DFT results

According to r2SCAN meta-GGA, YIrSi3(100) (space group I4mm) has a work function of 4.30 eV.